Calculated properties

Q: What does r2SCAN give for Sr8La3Ru3O21 (P1)?
A: The electron mass (along b) is 9.4 m_e.

Task: estimate the r²SCAN+rVV10 result for RbCrP2SeS6 (C2).
Answer: electron mass (along b) 2.2 m_e, electron mass (at 9° from [101]) 10 m_e and electron mass (at 8° from [10−1]) 19 m_e

Task: estimate the r2SCAN result for Ba2Zn7F18 (P-1).
Answer: electron mass (at 26° from a) 0.49 m_e, electron mass (at 14° from the normal to the ac plane) 0.50 m_e and electron mass (at 32° from c) 0.52 m_e

Q: What does r2SCAN give for Y4MgS7 (No. 8)?
A: The electron mass (along b) is 0.34 m_e, the electron mass (at 3° from a) is 0.69 m_e and the electron mass (at 3° from the normal to the ab plane) is 2.9 m_e.

Task: estimate the r²SCAN+U result for CuMn2Fe3(PO4)6 (No. 1).
Answer: electron mass (along b) 1.5 m_e, electron mass (at 16° from the normal to the bc plane) 7.3 m_e and electron mass (at 17° from c) 12 m_e

Q: What does r2SCAN give for BaZrV2O8 (No. 12)?
A: The electron mass (along b) is 0.77 m_e, the electron mass (normal to the bc plane) is 1.1 m_e and the electron mass (along c) is 3.7 m_e.

Q: What does r²SCAN+U give for β-sodium ferrite?
A: The electron mass (along c) is 8.7 m_e, the electron mass (along b) is 21 m_e and the electron mass (along a) is 32 m_e.

Q: What does r2SCAN give for Ag3Mg2F7 (No. 139)?
A: The electron mass (in the ab plane) is 0.51 m_e and the electron mass (along c) is 0.49 m_e.

Task: estimate the r²SCAN+rVV10 result for HgBeTe2 (No. 8).
Answer: electron mass (along c) 0.16 m_e, electron mass (along b) 0.24 m_e and electron mass (normal to the bc plane) 0.51 m_e

Q: What does r²SCAN+rVV10 give for VSeCl (C2/m)?
A: The electron mass (along b) is 2.5 m_e, the electron mass (at 2° from c) is 3.3 m_e and the electron mass (at 2° from the normal to the bc plane) is 30 m_e.

Q: What does r²SCAN+U give for ScCrTeO6 (No. 163)?
A: The electron mass (in the ab plane) is 1.3 m_e and the electron mass (along c) is 1.1 m_e.

Task: estimate the r²SCAN+rVV10 result for SrAu2Br8 (No. 97).
Answer: electron mass (in the ab plane) 0.77 m_e and electron mass (along c) 0.36 m_e

Task: estimate the r²SCAN+rVV10 result for Ba2GaTiS5 (No. 36).
Answer: electron mass (along a) 0.63 m_e, electron mass (along c) 1.4 m_e and electron mass (along b) 3.3 m_e

Q: What does r²SCAN+rVV10 give for SrHgCl6 (P-1)?
A: The electron mass (at 11° from c) is 5.5 m_e, the electron mass (at 8° from [110]) is 7.7 m_e and the electron mass (at 25° from [1−10]) is 30 m_e.

Task: estimate the r²SCAN+rVV10 result for BaCeAgS3 (No. 63).
Answer: electron mass (along a) 0.74 m_e, electron mass (along b) 1.1 m_e and electron mass (along c) 1.5 m_e

Q: What does r²SCAN+U+rVV10 give for chromium tetrafluoride (No. 14)?
A: The electron mass (at 11° from a) is 2.4 m_e, the electron mass (along b) is 16 m_e and the electron mass (at 11° from the normal to the ab plane) is 21 m_e.

Task: estimate the r2SCAN result for titanium(IV) sulfate (No. 146).
Answer: electron mass (in the ab plane) 28 m_e and electron mass (along c) 13 m_e

Q: What does r2SCAN give for PbCdF6 (No. 148)?
A: The electron mass (in the ab plane) is 0.67 m_e and the electron mass (along c) is 0.59 m_e.

Q: What does r²SCAN+U give for CuFe2H2As2O10 (No. 2)?
A: The electron mass (at 4° from [011]) is 6.3 m_e, the electron mass (at 23° from [01−1]) is 11 m_e and the electron mass (at 5° from the normal to the bc plane) is 39 m_e.

Task: estimate the r2SCAN result for RbLiSO3·2H2O (Cm).
Answer: electron mass (at 3° from c) 0.99 m_e, electron mass (along b) 2.2 m_e and electron mass (at 3° from the normal to the bc plane) 4.3 m_e

Q: What does r²SCAN+U give for strontium manganese pyrophosphate (No. 14)?
A: The electron mass (at 21° from [10−1]) is 0.56 m_e and the electron mass (across that direction) is 0.60 m_e.

Task: estimate the r²SCAN+rVV10 result for Cs2LiGeCl5 (No. 36).
Answer: electron mass (along a) 0.36 m_e and electron mass (along c) 5.2 m_e

Q: What does r²SCAN+rVV10 give for C8H6Br4 (No. 2)?
A: The electron mass (at 5° from b) is 1.4 m_e and the electron mass (at 7° from the normal to the bc plane) is 5.9 m_e.

Q: What does r²SCAN+U give for TlNiPdF5 (Imma)?
A: The electron mass (along b) is 1.4 m_e, the electron mass (along c) is 1.5 m_e and the electron mass (along a) is 16 m_e.